crystal, space group, method, conduction-band effective mass [m_0]
Cs2K2TiO4, "I-42m, #121", r2SCAN+rVV10, 0.58
Mg3(AsO4)2·8H2O, C2/m, r2SCAN+rVV10, 0.49
CsNiInF6, "Imma, #74", r2SCAN+U, 0.61
Eu6NpO12, "R-3, #148", r2SCAN meta-GGA, 20.00